DFT results

formula & space group & system & method & remark & result & measured \\
\hline
Ni4MnO5 & R-3m & - & r²SCAN+U fit to orders & - & magnon bandwidth W from a fit to the energies of magnetic configurations 120 meV; Néel temperature in the mean-field approximation from a fit to the energies of magnetic configurations 433 K & - \\
Ca2Pt2Hg & C2/c & - & r²SCAN & - & bulk modulus B 72 GPa & - \\
SrPdAl2 & Cmcm & element: H & r²SCAN & - & average binding energy Eb of the hydrogen filling the structure 0.53 eV & - \\
CsBiCl6 & C2/c & - & GGA-PBE & - & density 3.25 g cm⁻³; energy above the convex hull of competing phases 92 meV per atom; energy of cohesion 2.47 eV atom⁻¹ & - \\
iron(III) selenide (Fe2Se3) & Pmmn & - & r²SCAN & - & density 4.61 g cm⁻³; energy of cohesion 3.73 eV atom⁻¹ & - \\
AgCdF5 & P-1 & - & r²SCAN & - & density 4.76 g cm⁻³; energy above the convex hull of competing phases 52 meV per atom; energy of cohesion 2.90 eV atom⁻¹ & - \\
ScCuGe & P63mc & - & GGA-PBE & - & volume per atom 16.6 A^3/atom & - \\
rubidium magnesium phosphate (RbMgPO4) & R-3 & - & r²SCAN+rVV10 & - & volume per atom 14.2 A^3/atom & - \\
SrCe4O9 & I-4 & - & HSE & - & theoretical band gap 3.59 eV & - \\
CaCo2Ge2 & I4/mmm & - & the RPA on formation and cohesion (on PBEsol's orbitals) & from ferromagnetic hcp Co & RPA energy of formation ΔEf -0.44 eV atom⁻¹ & - \\
boron oxyfluoride (BOF) & P21 & - & r²SCAN+rVV10 & - & enthalpy of formation -2.75 eV atom⁻¹ & B3O3F3 (phase not stated): formation enthalpy = -2454 kJ/mol (298.15 K, solution calorimetry) \\
Y2Ni2Ga & Immm & - & r²SCAN & - & volume per atom 18.4 A^3/atom & - \\
Mn2RhIr & I4/mmm & - & GGA-PBE & - & enthalpy of formation -0.28 eV atom⁻¹ & - \\
Sr2Ag3Bi3S8 & R-3m & - & HSE & - & theoretical Eg^dir 2.22 eV & - \\
NbNi6Al & Pmm2 & - & r²SCAN & - & density 8.49 g cm⁻³; energy above the convex hull of competing phases 65 meV per atom; energy of cohesion 5.05 eV atom⁻¹; DOS(EF) 0.53 per eV per atom & - \\
Mg11Bi8 & P3m1 & - & GGA-PBE & - & volume per atom 29.2 A^3/atom & - \\